Simulation summary

r2SCAN predicts that LuYSi2O7 [C2/c, no. 15] has a mean distance from the Y site to its 6 nearest neighbours of 2.260 Å.